Computed values

Calculations on Al₄NP₃ (Amm2) with TASK yield a direction-averaged hole mass mh (harmonic mean) of 0.384 m_0.
Calculations on Co₂PtNiAlSi (I2₁2₁2₁) (-0.5% biaxial strain in the (100) plane) with PET-OMAD-S (machine-learned potential) yield a volume of 13.1 Å³/atom.